Relaxed structures from a DFT study of these cases:
- tricarbonyl(trimethylenemethane)ruthenium adsorbed on a full inhibitor layer of (dimethylamino)dimethyl(octyl)silane (bound by SiMe2(nOct)(NMe2) + H* → SiC10H23* + C2H7N; 2.8 per nm²) on amorphous SiO2 with 4.1 OH per nm²
- the reaction O-H* + Ru(tmm)(CO)3 → O-Ru(CO)3(tmm·H)* (Ru(tmm)(CO)3 = tricarbonyl(trimethylenemethane)ruthenium) at a full inhibitor layer of (dimethylamino)dimethyl(octyl)silane (bound by SiMe2(nOct)(NMe2) + H* → SiC10H23* + C2H7N; 2.8 per nm²) on amorphous SiO2 with 4.1 OH per nm²
- the reaction Ru(tmm)(CO)3 → Ru(tmm)(CO)2* + CO (Ru(tmm)(CO)3 = tricarbonyl(trimethylenemethane)ruthenium) at a full inhibitor layer of (dimethylamino)dimethyl(octyl)silane (bound by SiMe2(nOct)(NMe2) + H* → SiC10H23* + C2H7N; 2.8 per nm²) on amorphous SiO2 with 4.1 OH per nm²
- tricarbonyl(trimethylenemethane)ruthenium adsorbed on a full inhibitor layer of (dimethylamino)dimethyl(octyl)silane (bound by SiMe2(nOct)(NMe2) + H* → SiC10H23* + C2H7N; 2.8 per nm²), less one molecule per cell, on amorphous SiO2 with 4.1 OH per nm²
- the reaction O-H* + Ru(tmm)(CO)3 → O-Ru(CO)3(tmm·H)* (Ru(tmm)(CO)3 = tricarbonyl(trimethylenemethane)ruthenium) at a full inhibitor layer of (dimethylamino)dimethyl(octyl)silane (bound by SiMe2(nOct)(NMe2) + H* → SiC10H23* + C2H7N; 2.8 per nm²), less one molecule per cell, on amorphous SiO2 with 4.1 OH per nm²
- the reaction Ru(tmm)(CO)3 → Ru(tmm)(CO)2* + CO (Ru(tmm)(CO)3 = tricarbonyl(trimethylenemethane)ruthenium) at a full inhibitor layer of (dimethylamino)dimethyl(octyl)silane (bound by SiMe2(nOct)(NMe2) + H* → SiC10H23* + C2H7N; 2.8 per nm²), less one molecule per cell, on amorphous SiO2 with 4.1 OH per nm²

They can include metastable forms and reference structures, such as a clean host or a free molecule. Learned potentials proposed many of the starting structures, and made any amorphous part.

A slab (C40H100O60Si33), relaxed in r2SCAN+rVV10 with the first 34 atoms held:
233
Lattice="12.0481 0 0 -0.1842 12.0409 0 0 0 37.5" pbc="T T F"
H 6.495 8.504 6
H 1.397 2.37 6.221
H 5.891 4.253 6.189
H 11.44 11.547 6.236
O 0.269 11.591 6.618
O 0.771 2.226 6.933
O 8.161 3.645 7.092
H 10.633 4.226 7.212
Si 6.606 3.958 7.436
Si 6.571 8.685 7.449
Si 0.771 0.764 7.654
O 7.192 10.182 7.743
H 2.94 4.14 7.884
Si 9.444 3.98 8.027
O 5.941 2.668 8.148
O 7.549 7.546 8.092
O 5.076 8.57 8.086
O 2.237 0.405 8.21
O 6.488 5.182 8.481
O 9.145 0.083 8.704
O 11.695 0.874 8.784
O 9.067 5.368 8.81
O 3.884 10.753 8.875
O 9.703 2.679 8.951
Si 7.654 6.183 8.968
Si 7.948 10.878 9.001
Si 3.326 0.06 9.347
Si 10.2 1.178 9.301
Si 4.285 9.267 9.312
O 8.806 9.659 9.647
O 2.968 8.441 9.835
O 6.863 11.426 10.101
O 5.329 9.28 10.562
O 2.308 11.819 10.685
Si 3.004 4.291 9.33
O 3.013 5.888 9.455
O 4.476 1.161 9.663
Si 5.365 2.517 9.671
O 4.37 3.739 9.991
O 1.786 3.599 10.154
O 7.306 6.44 10.527
Si 2.856 7.018 10.566
O 6.524 2.646 10.82
O 10.315 1.081 10.91
Si 9.207 9.467 11.208
O 1.411 6.796 11.266
O 10.705 9.973 11.453
O 11.72 3.235 11.578
O 4.142 7.021 11.57
Si 1.286 3.308 11.671
O 9 7.958 11.721
Si 7.101 11.46 11.709
O 9.039 3.144 11.833
Si 4.96 8.398 11.907
Si 10.448 2.318 11.962
Si 7.584 2.442 12.036
Si 7.655 7.083 11.961
Si 1.991 0.294 12.126
O 7.872 0.857 12.099
O 8.209 10.371 12.088
O 1.966 1.925 12.218
O 0.304 11.821 12.317
O 6.402 7.991 12.507
O 1.674 4.579 12.636
Si 1.153 6.125 12.723
O 5.851 11.193 12.703
O 3.939 9.234 12.842
Si 11.429 10.584 12.758
O 7.947 5.994 13.108
O 11.68 6.187 13.283
O 0.286 9.354 13.294
O 2.713 11.612 13.264
O 10.739 1.779 13.454
O 7.101 2.804 13.555
O 1.946 7.154 13.721
O 10.364 11.2 13.823
Si 3.331 10.268 13.93
Si 1.15 8.457 14.331
Si 5.934 11.209 14.351
Si 10.273 0.629 14.498
Si 8.278 6.236 14.69
O 6.183 0.694 14.835
O 8.726 0.979 14.815
Si 7.342 1.808 14.834
Si 11.235 6.549 14.831
O 9.699 7.015 14.806
H 7.185 9.389 14.828
H 4.34 5.913 14.888
O 2.274 9.475 14.883
O 7.158 10.348 14.945
O 4.519 10.688 14.916
H 2.152 3.824 15.224
H 0.862 2.615 15.324
O 7.131 7.202 15.317
H 5.413 4.621 15.438
O 0.093 7.815 15.37
O 8.501 4.858 15.478
H 7.831 4.213 15.751
O 11.51 5.301 15.774
C 4.871 5.514 15.759
O 11.084 0.695 15.884
C 1.48 3.301 15.909
H 10.615 9.563 15.939
O 7.169 2.638 16.218
H 4.234 8.58 16.198
H 1.388 11.253 16.43
H 4.114 5.195 16.48
Si 5.984 6.826 16.476
H 2.097 2.699 16.58
H 9.178 10.237 16.695
C 10.253 10.082 16.824
Si 0.406 4.49 16.854
C 5.008 8.333 16.923
H 5.644 9.212 17.046
H 4.31 1.727 17.061
H 2.22 6.131 17.216
Si 11.124 11.687 17.166
H 7.773 11.965 17.187
H 10.599 2.986 17.402
C 0.921 11.545 17.377
H 6.054 11.632 17.379
H 8.752 7.343 17.544
H 1.458 0.527 17.575
Si 6.675 2.001 17.71
H 10.388 9.412 17.678
C 7.071 0.18 17.769
C 4.843 2.274 17.844
H 4.597 3.334 17.754
H 7.375 5.284 17.763
C 1.46 5.67 17.86
H 4.51 8.145 17.88
H 3.456 10.618 17.863
C 11.265 3.626 17.984
C 6.935 6.261 17.976
H 0.849 6.496 18.241
H 1.217 9.575 18.227
C 8.063 7.212 18.386
H 9.722 1.015 18.508
H 10.657 4.367 18.51
C 1.407 10.621 18.499
H 8.577 3.226 18.612
H 7.666 8.213 18.604
C 10.561 0.355 18.73
H 11.767 3.01 18.73
H 2.543 3.969 18.67
H 4.473 1.923 18.812
H 6.243 6.112 18.814
C 2.892 10.821 18.782
H 7.062 11.905 18.799
C 7.603 2.943 19.029
C 2.126 4.921 19.024
H 3.999 5.98 19.006
H 10.733 7.523 18.987
H 3.057 11.883 19.005
H 7.08 3.887 19.207
H 5.471 10.185 19.19
H 11.278 0.922 19.325
H 9.122 5.652 19.403
H 0.838 10.805 19.421
H 9.996 11.58 19.353
C 8.847 6.697 19.587
C 3.234 5.687 19.736
H 3.359 8.923 19.703
H 1.36 4.649 19.76
C 10.106 7.495 19.888
C 3.471 9.992 19.922
H 2.829 6.622 20.143
H 9.843 8.538 20.108
C 4.943 10.326 20.138
H 8.297 1.28 20.249
C 7.825 2.258 20.381
H 4.337 3.975 20.436
H 0.71 7.817 20.398
H 7.63 9.861 20.416
H 5.029 11.397 20.368
H 8.196 6.679 20.471
H 9.642 3.327 20.743
H 11.188 5.881 20.807
H 2.905 10.175 20.844
H 6.863 2.068 20.876
C 3.878 4.879 20.857
H 5.749 5.94 20.999
C 10.918 6.92 21.041
H 5.64 8.462 20.957
C 5.664 9.529 21.213
C 8.709 3.114 21.281
C 0.138 7.716 21.329
H 8.228 4.088 21.439
C 7.114 9.974 21.378
H 3.093 4.528 21.54
H 11.912 8.737 21.626
H 7.135 11.047 21.608
C 4.918 5.652 21.656
H 10.287 6.875 21.936
H 4.475 6.591 22.01
H 1.322 6.09 22.086
H 7.875 8.134 22.236
H 5.139 9.625 22.173
C 1.03 7.099 22.402
H 9.514 1.51 22.467
H 5.874 3.919 22.513
H 1.959 7.677 22.469
C 7.868 9.205 22.453
H 8.907 9.534 22.532
C 9.045 2.49 22.626
C 5.465 4.881 22.85
H 10.901 3.539 22.892
H 7.408 5.79 22.965
H 8.121 2.297 23.186
H 7.401 9.338 23.433
C 9.973 3.37 23.454
H 4.638 4.637 23.529
H 9.514 4.359 23.578
C 6.538 5.644 23.617
H 11.554 6.371 23.775
C 0.376 7.03 23.777
H 6.167 6.647 23.853
H 0.043 8.02 24.1
H 1.069 6.65 24.529
H 10.772 1.809 24.7
H 7.316 3.927 24.688
C 10.309 2.796 24.822
C 6.965 4.94 24.897
H 0.109 3.862 25.07
H 9.383 2.628 25.384
H 7.772 5.473 25.403
C 11.235 3.69 25.636
H 6.128 4.86 25.594
H 10.768 4.674 25.756
H 0.015 2.14 26.906
C 11.57 3.11 27.003
H 10.664 2.96 27.596
H 0.185 3.766 27.569

A slab (C37H84O63RuSi32), relaxed in r2SCAN+rVV10 with the first 34 atoms held:
217
Lattice="12.0481 0 0 -0.1842 12.0409 0 0 0 32.5" pbc="T T F"
H 6.495 8.504 6
H 1.397 2.37 6.221
H 5.891 4.253 6.189
H 11.44 11.547 6.236
O 0.269 11.591 6.618
O 0.771 2.226 6.933
O 8.161 3.645 7.092
H 10.633 4.226 7.212
Si 6.606 3.958 7.436
Si 6.571 8.685 7.449
Si 0.771 0.764 7.654
O 7.192 10.182 7.744
H 2.94 4.14 7.884
Si 9.444 3.98 8.027
O 5.941 2.668 8.148
O 7.549 7.546 8.092
O 5.076 8.57 8.086
O 2.237 0.405 8.21
O 6.488 5.182 8.481
O 9.145 0.083 8.704
O 11.695 0.874 8.784
O 9.067 5.368 8.81
O 3.884 10.753 8.875
O 9.703 2.679 8.951
Si 7.654 6.183 8.968
Si 7.948 10.878 9.001
Si 3.326 0.06 9.347
Si 10.2 1.178 9.301
Si 4.285 9.267 9.312
O 8.806 9.659 9.647
O 2.968 8.441 9.835
O 6.863 11.426 10.101
O 5.329 9.28 10.562
O 2.308 11.819 10.685
Si 3.012 4.297 9.333
O 3.023 5.893 9.471
O 4.473 1.161 9.659
Si 5.364 2.513 9.666
O 4.378 3.74 9.991
O 1.797 3.611 10.162
O 7.304 6.464 10.517
Si 2.857 7.024 10.579
O 6.536 2.624 10.793
O 10.35 1.09 10.904
Si 9.18 9.469 11.217
O 1.416 6.802 11.288
O 10.67 9.994 11.461
O 11.727 3.268 11.57
O 4.132 7.04 11.595
Si 1.293 3.319 11.677
Si 7.093 11.5 11.704
O 9.049 3.159 11.775
O 8.997 7.962 11.752
Si 10.457 2.343 11.94
Si 4.974 8.406 11.922
O 7.962 0.863 12.041
Si 7.608 2.438 11.998
Si 7.658 7.067 11.965
Si 1.996 0.297 12.128
O 8.149 10.35 12.106
O 1.966 1.93 12.216
O 0.303 11.833 12.316
O 6.407 7.959 12.523
O 1.676 4.583 12.656
Si 1.158 6.129 12.744
O 5.836 11.362 12.713
Si 11.426 10.6 12.75
O 3.992 9.27 12.869
O 7.954 5.908 13.031
O 11.674 6.189 13.293
O 0.297 9.373 13.267
O 2.716 11.616 13.266
O 10.765 1.79 13.424
O 7.081 2.782 13.492
O 1.922 7.166 13.755
O 10.347 11.199 13.819
Si 3.36 10.293 13.958
Si 1.141 8.491 14.33
H 7.884 10.252 14.27
Si 5.931 11.339 14.368
Si 10.29 0.654 14.472
O 9.307 4.194 14.508
Si 8.547 5.634 14.509
O 8.738 0.975 14.775
Si 7.393 1.893 14.844
Si 11.25 6.551 14.841
O 7.122 10.362 14.849
O 6.21 0.793 14.949
H 4.575 4.631 14.917
O 9.648 6.791 14.886
H 4.908 7.592 14.853
O 2.28 9.491 14.884
O 4.537 10.765 14.94
H 10.158 4.15 14.963
O 0.016 7.885 15.343
O 7.366 5.583 15.59
O 11.147 0.715 15.832
O 11.653 5.293 15.761
C 5.371 7.669 15.84
H 6.161 8.419 15.787
C 4.671 4.735 16.002
H 7.514 3.723 16.09
O 7.335 2.778 16.185
H 9.867 9.747 16.236
H 2.095 0.236 16.38
H 4.88 3.752 16.425
H 3.705 5.077 16.385
Si 5.963 6.008 16.403
H 4.602 8.041 16.526
H 0.686 10.148 16.77
H 8.637 10.89 16.787
H 0.644 2.71 16.851
C 9.622 10.474 17.015
H 4.709 0.566 17.067
H 1.933 3.891 17.083
Si 10.929 11.784 17.196
H 9.742 3.411 17.287
H 3.341 10.463 17.334
Si 11.739 4.895 17.386
C 1.751 11.928 17.408
C 0.968 3.553 17.467
C 0.546 10.988 17.457
H 2.059 7.049 17.626
H 9.296 5.067 17.716
H 8.287 7.166 17.719
C 10.048 4.286 17.865
H 1.72 0.791 17.992
H 11.677 7.289 17.969
H 9.533 9.926 17.957
C 3.035 11.314 17.954
C 4.348 0.291 18.063
C 6.488 6.039 18.195
H 6.975 1.337 18.412
H 6.913 5.057 18.444
C 0.132 6.41 18.393
H 7.008 8.125 18.419
H 3.938 1.216 18.492
H 9.727 1.301 18.504
H 1.127 3.185 18.484
C 7.504 7.149 18.491
H 0.483 10.533 18.458
H 5.872 11.058 18.455
C 10.705 0.835 18.645
C 1.627 6.694 18.571
H 11.436 1.631 18.796
H 2.154 5.763 18.808
H 5.611 6.155 18.84
H 10.027 4.007 18.922
C 5.323 11.875 18.941
H 2.822 10.903 18.951
O 4.126 3.915 19.074
H 3.924 8.232 19.095
C 6.459 0.969 19.307
H 9.858 8.226 19.288
H 11.726 6.262 19.381
H 1.482 8.674 19.416
H 10.657 0.239 19.562
H 5.863 1.819 19.664
C 1.915 7.701 19.679
H 8.702 6.066 19.913
C 8.174 7.026 19.856
H 4.915 11.449 19.869
C 3.563 3.661 20.037
C 3.397 7.864 19.985
H 8.006 11.917 19.983
C 9.151 8.161 20.125
H 8.604 9.114 20.135
H 8.676 2.389 20.163
H 3.825 6.877 20.208
C 7.469 0.596 20.385
H 2.851 0.662 20.37
H 7.408 7.001 20.639
H 1.398 7.373 20.591
H 5.739 9.145 20.659
H 11.512 9.344 20.771
H 3.307 9.803 20.918
C 8.192 1.811 20.953
O 11.911 4.221 20.986
H 1.176 0.819 21.113
H 6.949 0.076 21.199
C 2.232 1.054 21.167
C 0.929 3.872 21.22
C 3.672 8.796 21.158
H 10.533 7.094 21.378
C 9.945 8.02 21.415
H 7.486 2.478 21.456
C 5.143 8.866 21.539
H 4.837 1.349 21.638
H 8.96 1.529 21.676
Ru 2.662 3.203 21.66
C 10.876 9.202 21.655
H 5.484 7.865 21.833
H 10.278 10.119 21.75
H 3.091 8.463 22.028
H 7.541 10.076 22.233
H 1.262 10.419 22.243
H 9.26 7.914 22.264
C 2.826 1.282 22.448
C 4.183 1.732 22.412
H 5.125 10.852 22.355
C 3.255 4.75 22.62
C 5.429 9.846 22.669
H 0.323 8.144 22.775
C 11.761 9.048 22.885
C 6.893 9.85 23.085
C 0.616 10.252 23.107
O 3.613 5.673 23.194
H 4.66 2.03 23.338
H 0.024 11.16 23.256
H 0.928 1.736 23.395
C 1.989 1.951 23.395
H 7.19 8.871 23.47
H 4.798 9.598 23.53
H 11.13 8.885 23.766
H 7.094 10.589 23.863
H 1.259 10.128 23.981
H 2.414 2.257 24.343

A slab (C37H84O63RuSi32), relaxed in r2SCAN+rVV10 with the first 34 atoms held:
217
Lattice="12.0481 0 0 -0.1842 12.0409 0 0 0 32.5" pbc="T T F"
H 6.495 8.504 6
H 1.397 2.37 6.221
H 5.891 4.253 6.189
H 11.44 11.547 6.236
O 0.269 11.591 6.618
O 0.771 2.226 6.933
O 8.161 3.645 7.092
H 10.633 4.226 7.212
Si 6.606 3.958 7.436
Si 6.571 8.685 7.449
Si 0.771 0.764 7.654
O 7.192 10.182 7.744
H 2.94 4.14 7.884
Si 9.444 3.98 8.027
O 5.941 2.668 8.148
O 7.549 7.546 8.092
O 5.076 8.57 8.086
O 2.237 0.405 8.21
O 6.488 5.182 8.481
O 9.145 0.083 8.704
O 11.695 0.874 8.784
O 9.067 5.368 8.81
O 3.884 10.753 8.875
O 9.703 2.679 8.951
Si 7.654 6.183 8.968
Si 7.948 10.878 9.001
Si 3.326 0.06 9.347
Si 10.2 1.178 9.301
Si 4.285 9.267 9.312
O 8.806 9.659 9.647
O 2.968 8.441 9.835
O 6.863 11.426 10.101
O 5.329 9.28 10.562
O 2.308 11.819 10.685
Si 3.018 4.3 9.334
O 3.042 5.896 9.466
O 4.475 1.16 9.66
Si 5.368 2.511 9.668
O 4.38 3.736 9.993
O 1.798 3.629 10.169
O 7.294 6.468 10.511
Si 2.864 7.024 10.576
O 6.539 2.622 10.799
O 10.346 1.088 10.903
Si 9.177 9.462 11.216
O 1.42 6.797 11.276
O 10.668 9.992 11.444
O 11.725 3.26 11.565
O 4.131 7.043 11.601
Si 1.29 3.324 11.68
Si 7.095 11.495 11.707
O 9.053 3.158 11.795
O 8.993 7.955 11.75
Si 10.459 2.335 11.944
Si 4.973 8.41 11.924
O 7.968 0.858 12.037
Si 7.611 2.431 12.006
Si 7.652 7.06 11.962
Si 1.993 0.306 12.125
O 8.148 10.342 12.107
O 1.973 1.94 12.215
O 0.293 11.856 12.293
O 6.405 7.957 12.527
O 1.65 4.588 12.669
Si 1.137 6.137 12.731
Si 11.434 10.607 12.721
O 5.847 11.36 12.729
O 3.991 9.279 12.868
O 7.94 5.879 13.008
O 11.64 6.226 13.24
O 0.341 9.392 13.201
O 2.704 11.621 13.266
O 10.767 1.785 13.428
O 7.089 2.761 13.504
O 1.898 7.16 13.759
O 10.358 11.184 13.803
Si 3.353 10.3 13.958
H 4.753 4.727 14.303
Si 1.132 8.509 14.301
H 7.868 10.208 14.305
Si 5.931 11.328 14.386
Si 10.303 0.634 14.468
Si 8.484 5.689 14.522
O 9.219 4.235 14.671
O 8.752 0.956 14.777
Si 11.199 6.609 14.78
O 9.605 6.849 14.816
H 4.922 7.744 14.825
Si 7.405 1.87 14.854
O 2.271 9.494 14.878
O 7.105 10.337 14.879
O 4.524 10.773 14.943
O 6.218 0.781 14.972
H 10.113 4.248 15.043
O -0.041 7.943 15.28
C 4.63 4.694 15.39
H 3.594 4.967 15.606
O 7.298 5.758 15.577
H 4.791 3.667 15.722
O 11.575 5.353 15.715
O 11.174 0.68 15.815
H 1.844 3.61 15.799
C 5.173 7.638 15.882
H 7.817 3.595 16.144
H 5.922 8.395 16.12
O 7.333 2.763 16.195
Si 5.768 5.912 16.215
H 2.19 0.268 16.394
H 9.899 9.752 16.377
H 0.613 2.584 16.524
H 4.267 7.866 16.452
C 1.274 3.433 16.715
H 0.776 10.195 16.784
H 2.119 6.573 16.893
H 8.693 10.904 16.958
H 4.712 0.721 17.111
Si 0.298 4.949 17.144
C 9.688 10.496 17.149
Si 11.003 11.814 17.224
C 1.82 11.99 17.427
H 1.984 3.14 17.49
H 3.441 10.552 17.475
C 0.628 11.032 17.474
H 0.718 7.294 17.647
C 1.353 6.399 17.662
H 1.754 0.864 17.977
H 10.293 3.868 17.992
C 5.997 5.616 18.044
C 3.1 11.429 18.038
C 4.382 0.442 18.117
H 7.855 6.711 18.139
H 9.651 9.969 18.109
H 6.417 4.613 18.196
H 9.873 1.475 18.421
C 10.964 4.65 18.358
H 6.019 11.354 18.441
H 3.942 1.35 18.549
H 6.835 1.737 18.483
H 5.02 5.611 18.545
H 10.378 5.565 18.482
H 0.578 10.576 18.474
C 10.828 0.973 18.598
H 6.451 7.669 18.55
H 11.603 1.739 18.68
C 6.903 6.677 18.682
H 3.642 7.646 18.666
C 5.583 0.048 18.972
C 2.016 6.289 19.037
H 2.673 5.412 19.081
H 2.871 11.078 19.054
H 2.185 8.421 19.245
H 9.501 7.709 19.309
C 6.429 1.25 19.378
H 11.305 4.348 19.351
C 2.82 7.537 19.385
H 10.761 0.465 19.564
H 11.762 8.799 19.568
H 3.021 2.87 19.72
H 1.249 6.131 19.806
H 8.257 0.224 19.857
H 5.774 1.998 19.851
H 1.256 3.36 19.861
H 5.045 11.58 19.878
H 8.694 2.734 20.003
C 7.159 6.455 20.169
C 7.557 0.913 20.344
C 2.091 2.805 20.27
H 7.671 5.495 20.315
H 5.066 8.792 20.325
C 9.427 7.634 20.401
H 7.487 8.538 20.59
H 6.194 6.361 20.678
H 9.919 6.694 20.679
C 11.662 8.807 20.661
H 9.722 9.745 20.705
C 8.292 2.152 20.838
C 3.386 7.536 20.797
C 7.964 7.577 20.822
H 3.674 9.663 20.926
H -0.056 10.941 20.881
C 1.82 1.634 21.046
H 3.967 6.618 20.958
H 0.072 7.876 21.014
C 10.183 8.8 21.023
H 1.422 9.984 20.966
C 4.264 8.748 21.074
H 7.145 0.369 21.202
H 3.91 1.058 21.155
C 0.364 9.998 21.24
H 7.617 2.806 21.395
H 9.126 1.894 21.495
H 11.832 2.251 21.474
H 2.562 7.505 21.522
C 2.96 1.047 21.676
C 0.646 1.719 21.859
H 7.919 7.473 21.913
H 6.462 10.116 21.949
H 10.077 8.764 22.115
O 5.114 4.341 22.342
H 0.303 10.003 22.332
H 2.806 0.233 22.375
C 4.071 3.876 22.414
Ru 2.342 3.06 22.47
C 4.875 8.765 22.467
H 0.44 0.923 22.564
C 1.316 4.666 22.62
H 5.504 7.876 22.6
H 5.059 10.899 22.642
O 0.668 5.609 22.662
C 5.703 10.016 22.734
H 4.078 8.689 23.219
C 6.378 10.008 24.098
H 7.059 9.159 24.188
C 2.361 2.606 24.332
H 6.955 10.919 24.267
H 5.641 9.926 24.9
O 2.354 2.307 25.436

A slab (C37H84O63RuSi32), relaxed in r2SCAN+rVV10 with the first 34 atoms held:
217
Lattice="12.0481 0 0 -0.1842 12.0409 0 0 0 32.5" pbc="T T F"
H 6.495 8.504 6
H 1.397 2.37 6.221
H 5.891 4.253 6.189
H 11.44 11.547 6.236
O 0.269 11.591 6.618
O 0.771 2.226 6.933
O 8.161 3.645 7.092
H 10.633 4.226 7.212
Si 6.606 3.958 7.436
Si 6.571 8.685 7.449
Si 0.771 0.764 7.654
O 7.192 10.182 7.744
H 2.94 4.14 7.884
Si 9.444 3.98 8.027
O 5.941 2.668 8.148
O 7.549 7.546 8.092
O 5.076 8.57 8.086
O 2.237 0.405 8.21
O 6.488 5.182 8.481
O 9.145 0.083 8.704
O 11.695 0.874 8.784
O 9.067 5.368 8.81
O 3.884 10.753 8.875
O 9.703 2.679 8.951
Si 7.654 6.183 8.968
Si 7.948 10.878 9.001
Si 3.326 0.06 9.347
Si 10.2 1.178 9.301
Si 4.285 9.267 9.312
O 8.806 9.659 9.647
O 2.968 8.441 9.835
O 6.863 11.426 10.101
O 5.329 9.28 10.562
O 2.308 11.819 10.685
Si 3.011 4.298 9.333
O 3.021 5.894 9.472
O 4.472 1.162 9.659
Si 5.364 2.514 9.666
O 4.378 3.741 9.989
O 1.797 3.612 10.163
O 7.305 6.465 10.516
Si 2.857 7.025 10.581
O 6.534 2.624 10.795
O 10.352 1.093 10.903
Si 9.181 9.47 11.217
O 1.417 6.801 11.294
O 10.671 9.997 11.459
O 11.727 3.272 11.57
O 4.133 7.041 11.595
Si 1.294 3.321 11.678
Si 7.095 11.5 11.705
O 9.048 3.162 11.772
O 8.999 7.963 11.75
Si 10.457 2.347 11.937
Si 4.975 8.406 11.922
O 7.963 0.865 12.038
Si 7.608 2.438 11.998
Si 7.661 7.067 11.964
Si 1.997 0.298 12.128
O 8.152 10.352 12.106
O 1.965 1.931 12.215
O 0.304 11.833 12.317
O 6.408 7.957 12.522
O 1.681 4.582 12.658
Si 1.161 6.127 12.75
Si 11.427 10.6 12.749
O 5.841 11.362 12.718
O 3.993 9.272 12.868
O 7.961 5.905 13.025
O 11.679 6.182 13.305
O 0.299 9.371 13.26
O 2.719 11.618 13.264
O 10.764 1.791 13.419
O 7.085 2.781 13.494
O 1.923 7.168 13.759
O 10.35 11.198 13.82
Si 3.362 10.294 13.957
Si 1.141 8.494 14.329
H 7.898 10.269 14.301
Si 5.933 11.339 14.373
Si 10.292 0.655 14.467
O 9.313 4.194 14.512
Si 8.549 5.633 14.505
H 4.62 4.642 14.74
O 8.74 0.97 14.772
Si 7.397 1.892 14.846
Si 11.25 6.555 14.849
H 4.885 7.608 14.823
O 9.648 6.792 14.885
O 2.279 9.496 14.882
O 7.119 10.359 14.861
O 4.537 10.765 14.94
O 6.212 0.794 14.953
H 10.162 4.151 14.969
O 0.014 7.893 15.343
O 7.363 5.58 15.579
O 11.155 0.724 15.822
C 4.653 4.712 15.832
O 11.652 5.308 15.785
C 5.346 7.654 15.812
H 6.145 8.396 15.78
H 7.525 3.721 16.094
O 7.344 2.775 16.188
H 4.841 3.718 16.237
H 3.664 5.041 16.166
H 2.131 0.128 16.292
Si 5.92 5.973 16.34
H 9.845 9.776 16.271
H 4.581 8.018 16.506
H 0.654 10.12 16.821
H 8.633 10.931 16.836
H 0.651 2.742 16.914
C 9.618 10.51 17.049
H 4.661 0.601 17.061
H 1.935 3.927 17.155
Si 10.938 11.812 17.198
H 9.733 3.464 17.327
H 3.337 10.403 17.332
C 1.779 11.901 17.342
Si 11.739 4.936 17.416
C 0.964 3.592 17.526
C 0.548 11.001 17.462
H 2.114 6.987 17.653
H 8.153 7.145 17.707
H 9.298 5.122 17.755
H 1.782 0.813 17.856
C 10.046 4.338 17.904
C 3.04 11.274 17.927
C 4.376 0.221 18.048
H 11.723 7.343 17.961
H 9.544 9.969 17.996
C 6.383 5.964 18.148
H 5.94 10.984 18.12
H 7.021 1.247 18.448
H 6.822 4.986 18.389
C 0.147 6.458 18.406
H 6.852 8.056 18.428
H 9.758 1.355 18.499
C 7.37 7.089 18.477
H 0.493 10.603 18.487
C 10.737 0.889 18.632
H 4.016 1.092 18.61
H 1.106 3.24 18.551
C 1.646 6.703 18.605
H 11.474 1.683 18.752
H 5.489 6.053 18.773
C 5.407 11.691 18.77
O 4.154 3.739 18.908
H 2.133 5.768 18.908
H 2.803 10.891 18.93
H 10.022 4.058 18.961
H 4.005 8.162 19.149
H 9.712 8.163 19.236
C 6.544 0.723 19.286
H 1.585 8.737 19.322
H 11.723 6.337 19.389
H 10.705 0.31 19.559
H 5.058 11.098 19.628
C 1.946 7.76 19.663
H 8.159 11.644 19.694
H 5.956 1.488 19.81
C 8.049 6.958 19.837
C 3.672 3.514 19.92
H 8.583 6.001 19.884
C 3.422 7.849 20.026
H 2.073 0.822 20.102
C 9.023 8.099 20.088
H 8.47 9.049 20.099
C 7.596 0.182 20.249
H 3.782 6.844 20.288
H 8.713 2.041 20.418
H 7.292 6.926 20.629
H 1.37 7.52 20.567
H 11.399 9.283 20.643
H 5.808 9.013 20.763
H 3.413 9.812 20.918
H 6.931 11.516 20.934
C 1.72 1.284 21.016
H 4.316 0.698 21.099
C 8.269 1.28 21.064
H 0.646 1.39 21.111
C 3.708 8.79 21.189
H 10.439 7.059 21.33
O 0.488 5.011 21.444
C 9.847 7.982 21.36
C 1.411 4.334 21.494
C 10.778 9.173 21.543
Ru 2.875 3.115 21.613
C 5.167 8.778 21.623
H 10.179 10.092 21.611
H 9.06 0.884 21.706
H 7.538 1.782 21.704
H 5.439 7.762 21.937
C 3.92 1.162 21.994
H 3.075 8.511 22.042
H 1.162 10.416 22.007
C 2.506 1.151 22.204
H 9.184 7.894 22.229
H 7.609 9.859 22.406
H 5.243 10.768 22.423
C 4.042 4.241 22.629
H 0.242 8.162 22.682
C 11.686 9.074 22.761
C 5.471 9.749 22.756
H 4.577 1.178 22.855
C 0.546 10.286 22.901
H -0.04 11.2 23.029
C 6.915 9.668 23.23
C 2.049 1.916 23.322
O 4.746 4.893 23.252
H 0.984 2.04 23.468
H 7.14 8.673 23.621
H 4.794 9.549 23.595
H 11.074 8.958 23.662
H 1.22 10.201 23.756
H 7.127 10.393 24.018
H 2.66 1.95 24.215
